Simulation summary

* ordered Ga0.5Al0.5N, (010) thin film, about 8 Å thick, with In for the outermost Ga: HSE06 electron affinity 1.84 eV
* Gd2CuO4 (gadolinium copper oxide) (space group Cmce): r2SCAN electronic DOS in a window of about ±0.4 eV centered on the Fermi energy 0.119 states/eV per atom, spin polarization around the Fermi energy -3.48 %, maximum local spin moment 6.907 μ_B
* intermetallic Mn2Fe5Co (space group I4mm), (100) surface, 9.8 Å film: HSE06 calculated band gap 0.00 eV
* UCo2Ge2 (uranium cobalt germanide) (space group Cmmm), Si_Ge (site 1 of 2), 1 in 12: MACE-MPA-0 (machine-learned potential) substitution energy E_sub -0.66 eV
* ordered Mg0.2Cd0.6Hg0.2Se0.2Te0.8 (space group P1): PBEsol+D3 mixing enthalpy with respect to I-4 Cd4HgSeTe4 and I-4 Mg4HgSeTe4 1.389 meV/atom
* Pd6Au5Ag (space group P2/m), (001) surface, 20.6 Å film: optPBE-vdW electronic DOS in a window of about ±0.2 eV centered on the Fermi energy 0.682 states/eV per atom
* ordered W0.5Mo0.5S1.5Se0.5, V_S (q = 0) (site 3 of 3) in a sheet, 36-atom cell: r2SCAN (remark: doubtful) electron affinity 4.77 eV
* Hf5C4N, (100) thin film, about 11 Å thick ({310} on the underlying cubic axes), with B for the outermost C: r2SCAN electronic DOS in a window of about ±0.2 eV centered on the Fermi energy 0.232 states/eV per atom